When Pt$_{6}$Si$_{2}$Ge [P$\bar{6}$] (+1.8% [0001]/[11$\bar{2}$0] shear strain) is calculated with PBEsol, the nearest-neighbor distance averaged over all atoms is 2.457 Å, the shortest bond length from Ge to its first coordination sphere is 2.421 Å and the distance from Ge to its farthest first-shell neighbor is 2.421 Å. When Sc$_{5}$GaN$_{6}$ [C2/m] (at the lattice parameters of Sc$_{5}$InN$_{6}$) is calculated with PBEsol, the nearest-neighbor distance averaged over all atoms is 2.227 Å and the Ga-site bond length averaged over the 6 nearest neighbours is 2.232 Å. When Sr3ZrTi2O9 [P4/mmm] (+3% biaxial strain in the (001) plane, other dimensions held) is calculated with PBE, the nearest-neighbor distance averaged over all atoms is 2.179 Å, the shortest bond length from O to its first coordination sphere is 1.924 Å and the distance from O to its farthest first-shell neighbor is 2.132 Å. We ran PBEsol on Ge4SSeTe2 [Pm, monoclinic] (under biaxial strain of -1.5% in the (010) plane, other dimensions fixed) and found that its nearest-neighbor distance averaged over all atoms is 2.652 Å, its shortest bond length from Se to its first coordination sphere is 2.628 Å and its distance from Se to its farthest first-shell neighbor is 3.084 Å. When a freestanding sheet of cadmium iodide (in-plane ε$_{xx}$ = ε$_{yy}$ = +3%) is calculated with PBEsol, the nearest-neighbor distance averaged over all atoms is 3.005 Å, the vertical height h between the lowest and highest atoms is 3.297 Å, the shortest bond length from Cd to its first coordination sphere is 3.005 Å and the distance from Cd to its farthest first-shell neighbor is 3.005 Å. We ran PBEsol on a freestanding sheet of HfW$_{2}$S$_{3}$Se$_{3}$ (in-plane ε$_{xx}$ = ε$_{yy}$ = +1.5%) and found that its nearest-neighbor distance averaged over all atoms is 2.466 Å, its vertical height h between the lowest and highest atoms is 3.464 Å, its shortest bond length from W to its first coordination sphere is 2.365 Å and its distance from W to its farthest first-shell neighbor is 2.588 Å. When a freestanding sheet of vanadium diselenide (in-plane ε$_{xx}$ = ε$_{yy}$ = +1.6%) is calculated with PBEsol (remark: not the ground state), the nearest-neighbor distance averaged over all atoms is 2.468 Å, the vertical height h between the lowest and highest atoms is 3.118 Å, the shortest bond length from V to its first coordination sphere is 2.468 Å and the distance from V to its farthest first-shell neighbor is 2.468 Å. When LiF$_{2}$ [Cmce] (at the lattice parameters of AgF$_{2}$) is calculated with rVV10, the nearest-neighbor distance averaged over all atoms is 1.941 Å and the Li-site bond length averaged over the 4 nearest neighbours is 1.941 Å. We ran r²SCAN on ordered Ta$_{0.25}$Nb$_{0.75}$C [C2/m] (at the lattice parameters of TaNb$_{3}$N$_{4}$) and found that its nearest-neighbor distance averaged over all atoms is 2.191 Å and its C-site bond length averaged over the 6 nearest neighbours is 2.210 Å. When K$_{2}$TaNbO$_{6}$ [R3m] ((0001)-plane biaxial strain: +4.5%, cell clamped out of plane) is calculated with PBE, the nearest-neighbor distance averaged over all atoms is 2.083 Å, the shortest bond length from O to its first coordination sphere is 1.897 Å and the distance from O to its farthest first-shell neighbor is 2.284 Å. When TiTa$_{3}$NbC$_{5}$ [Imm2] (uniaxial [001] strain of +1.5%, laterally clamped) is calculated with PBE, the nearest-neighbor distance averaged over all atoms is 2.220 Å, the shortest bond length from Ta to its first coordination sphere is 2.222 Å and the distance from Ta to its farthest first-shell neighbor is 2.259 Å. We ran PBE on In$_{2}$Al$_{5}$As$_{5}$Sb$_{2}$ [R3m] ((0001)-plane biaxial strain: +2%, cell clamped out of plane) and found that its nearest-neighbor distance averaged over all atoms is 2.547 Å, its shortest bond length from Sb to its first coordination sphere is 2.676 Å and its distance from Sb to its farthest first-shell neighbor is 2.873 Å.